Calculated properties

Compound & Functional & Remark & Activation barrier from the separately adsorbed reactants [eV] \\
\hline
reaction Ru(C2H5)Cp(CO)2* + O* → Ru(C2H4)Cp(CO)2* + OH* on Ru(10-15) & rev-vdW-DF2 & this method missed its lab check & 2.08 \\